ωB97M-V without VV10//ωB97X-D3(BJ) run on gaseous GeHCl2, name: dichlorogermyl radical finished: dipole moment = 1.86 D